DFT results

Task: estimate the DFT (PBEsol) result for AlGaTeSSe [Pc, #7] (sheared by +3.38% between the [100] and [010] axes).
Answer: hole effective mass m_h* harmonically averaged over directions 0.472 m0, ΔE vs. the undeformed cell 2.313 meV/atom and shear stress 0.782 GPa

Task: estimate the HISS result for CaNiSi₂ [R3̄m, #166].
Answer: volume 17.4 Å³/atom

Task: estimate the HSE06 hybrid DFT result for MnIrCoAl [P4₂/mmc, #131].
Answer: D(E) averaged from about 0.4 eV below to about 0.4 eV above E_F 0.468 states/eV per atom, spin polarisation in the vicinity of the Fermi level -26.25 % and highest spin moment of any atom 3.825 μB

Q: What does r2SCAN meta-GGA give for Sc3Zn4Si4 [Immm] (-3.6% uniaxial strain along [010], other dimensions held)?
A: The average nearest-neighbor distance is 2.502 Å, the shortest Zn–neighbor distance in the first coordination shell is 2.371 Å and the d_max from Zn to its first coordination shell is 2.824 Å.